Computed values

| Compound | System | Theory | Remark | Result |
|---|---|---|---|---|
| c-BAs | point defect V_B, net magnetization 2 μB (q = -1), 1 μB (q = -2) | HSE06 | the spin is unsure | (1−/2−) double acceptor level above the valence band 1.15 eV; (1−/2−) double acceptor level below the conduction band 0.68 eV |
| gaseous TaH2Cl | name: chlorodihydridotantalum | B2GP-PLYP-D3(BJ)//ωB97X-D3(BJ) | not checked against measurements | vertical IE 7.98 eV; adiabatic ionization energy 7.70 eV; electron affinity (vertical) 0.83 eV |